Computed values

When a Zr atom (bonded to 6 O at 2.04 to 2.35 Å; 2.3 Å from the defect's centre; 4.2 Å into the amorphous ZrO2 from the interface) at an O vacancy (charge 0; 5.6 Å into the amorphous ZrO2 from the interface) in a stack of amorphous Al2O3 capped with amorphous ZrO2 is calculated with HSE06 ΔSCF (remark: atoms' shifts narrowly missed their lab check; one small model of the interface), the Zr 3d BE shift (reference: mean peak position inside the amorphous ZrO2, defect absent) is -1.38 eV.
When C substituting for O paired with N substituting for O in baddeleyite (ZrO2) (charge +3, on the O site with 3 Zr at 2.05 to 2.16 Å, atom: Zr with 5 O at 2.02 to 2.12 Å, 1 N at 2.37 Å and 1 C at 2.49 Å, 2.4 Å from the defect) is calculated with HSE06 ΔSCF on r2SCAN geometries (remark: such values missed their lab check, which had only other elements), the Zr 3d core-electron binding energy shift (ΔCEBE) relative to the pristine lattice is 0.85 eV.